## otherwise Br-passivated Si(001)-2×1 surface, reaction Si2H6(g) → Si2H5* + H* (dissociative adsorption) at the two atoms of one dimer (bare Si and bare Si), 2.36 nm² cell
HSE06-D3(BJ)//r2SCAN+rVV10 with a ωB97M-V cluster correction results
remark: not checked against measurements
adsorption energy before reaction (negative if bound): -0.73 eV
energy change on going from the separated reactants to the product: -2.51 eV

## amorphous Al₂O₃ with a surface F coverage of 7.2 nm⁻², etch step *AlF2 + HCl(g) → *AlF2-Cl + H (on 1 O) (HCl splitting its H-Cl bond), at a site with one Al that starts bonded to F at 1.65, F at 1.72, O at 1.79 and O at 1.82 Å, 1.11 nm² cell
r2SCAN+rVV10 results
remark: not checked against measurements; one patch of a glass that a learned potential made; one site of one small amorphous model; the surface is metastable, as it has a lower form
reactant adsorption energy (negative if bound): -0.68 eV
E_rxn (product minus isolated reactants): -0.28 eV